{"compound": "Sr (strontium)", "space_group": "No. 229", "expt.": "Sr (Fm-3m): Poisson's ratio 0.284", "method": "r2SCAN meta-GGA", "Poisson's ratio (Hill average)": 0.356}
{"compound": "wurtzite AlN", "space_group": "P63mc", "system": "(10-10) surface, 8.1 Å film", "expt.": "AlN (P63mc): electron affinity 1.9 eV", "method": "optB86b-vdW", "electron affinity [eV]": 3.25}
{"compound": "InAl₆", "system": "(100) film, ~14 Å thick ({221} of the parent cubic lattice), outermost Al replaced by Sn", "method": "DFT-LDA", "density of states within about 0.2 eV of the Fermi level [states/eV per atom]": 0.450}
{"compound": "WGeSi", "space_group": "No. 63", "method": "DFT (PBEsol)", "formation energy [eV/atom]": -0.22}
{"compound": "Ga3PAsSb", "space_group": "P3m1", "system": "Se substituting for Sb, 1 in 4", "method": "PET-OMat-S (machine-learned potential)", "substitution energy [eV]": -0.75}
{"compound": "NbVO5", "space_group": "Cm", "method": "r2SCAN+D3(BJ)-ATM", "computed band gap [eV]": 2.09}
{"compound": "HfSnO₄(100) surface", "space_group": "No. 65", "system": "13.4 Å thick film", "method": "HSE06@PBE", "ionization potential [eV]": 8.71}
{"compound": "W₂B (ditungsten boride)", "space_group": "No. 140", "expt.": "formation enthalpy -66.9 kJ/mol (tetragonal, 298 K)", "method": "PW91", "remark": "doubtful: it includes the strain energy of another functional's geometry", "formation energy [eV/atom]": -0.25}
{"compound": "zinc-blende aluminum arsenide(110) surface", "space_group": "No. 216", "system": "12.2 Å thick film", "method": "PW91", "remark": "doubtful: it includes the strain energy of another functional's geometry", "surface energy [J/m2]": 0.72}
{"compound": "K2PdBrCl3", "space_group": "Amm2", "method": "rSCAN", "remark": "doubtful", "hole mass (harmonic mean over directions) [m_e]": 3.429}
{"compound": "Ag₃Zn(111) surface", "space_group": "No. 221", "system": "11.5 Å thick film", "method": "vdW-DF", "work function [eV]": 4.17}
{"compound": "MgO", "space_group": "Fm-3m", "system": "(001) surface, 6.2 Å film", "expt.": "surface energy 1.2 J/m² ((001) face, extrapolated to 0 K, cleavage or contact angle)", "method": "SevenNet-0+D3(BJ) (machine-learned potential)", "surface energy [J/m2]": 1.33}